According to EAM (force field), intermetallic CoAl₁₂ (001) (Im-3) (film thickness 7.4 Å) has a surface formation energy of 1.19 J/m^2.
According to r2SCAN+rVV10, the (010) surface of LaY5Sb6 (C2/m) (6.5 Å film) (remark: doubtful: it includes the strain energy of another functional's geometry) has a surface formation energy of 1.36 J/m^2.
According to BLYP, the (100) surface of Ni2CuIn (I-4m2) (9.3 Å film) (remark: doubtful: it includes the strain energy of another functional's geometry) has a surface formation energy of 0.81 J/m^2.
According to r2SCAN+rVV10, intermetallic NiCu₂Sn₄ (001) (C2/m) (film thickness 5.1 Å) has a surface formation energy of 0.83 J/m^2.
At the N12 level, PbGeTeO₆ (11-20) (P312) (film thickness 5.1 Å) (remark: doubtful: it includes the strain energy of another functional's geometry) shows a surface formation energy of 0.65 J/m^2.
At the WC level, the (101) surface of lutetium molybdenum oxide Lu₂MoO₆ (I-42m) (film thickness 15.4 Å) (remark: doubtful: it includes the strain energy of another functional's geometry) shows a surface formation energy of 0.92 J/m^2.
At the r2SCAN+SOC level, the (100) surface of SrRuGe3 (I4mm) (6.6 Å film) shows a surface formation energy of 0.93 J/m^2.
At the DFT-PBEsol level, intermetallic BaPtAl₂ (001) (Cmcm) (film thickness 7.3 Å) shows a surface formation energy of 1.08 J/m^2.
According to DFT-HSE06, intermetallic Ag₅Cu₃ (100) (I4mm) (film thickness 9.9 Å) (remark: doubtful: it includes the strain energy of another functional's geometry) has a surface formation energy of 0.94 J/m^2.
At the HISS level, the (11-20) surface of YSeF (P63/mmc) (5.9 Å film) (remark: doubtful: it includes the strain energy of another functional's geometry) shows a surface formation energy of 0.83 J/m^2.
According to DFT-r2SCAN, Cd₃SSeTe (100) (Imm2) (film thickness 6.5 Å) has a surface formation energy of 0.36 J/m^2.
According to HISS+SOC, intermetallic MgYNiCu (110) (F-43m) (film thickness 11.4 Å) (remark: doubtful: it includes the strain energy of another functional's geometry) has a surface formation energy of 1.07 J/m^2.
According to mBEEF, the (100) surface of rubidium lithium fluoride RbLi₂F₃ (Immm) (film thickness 3.8 Å) (remark: doubtful: it includes the strain energy of another functional's geometry) has a surface formation energy of 0.43 J/m^2.
At the MACE-MPA-0 (machine-learned potential) level, the (110) surface of cobalt zinc germanide Co₂ZnGe (P4/mmm) (film thickness 4.0 Å) shows a surface formation energy of 1.26 J/m^2.
At the DFT-PBEsol level, the (10-10) surface of potassium cobalt chloride KCoCl₃ (P6₃/mmc) (film thickness 5.9 Å) shows a surface formation energy of 0.11 J/m^2.
According to DFT-PBEsol, the (110) surface of RhPt3 (P4/mmm) (5.8 Å film) has a surface formation energy of 2.35 J/m^2.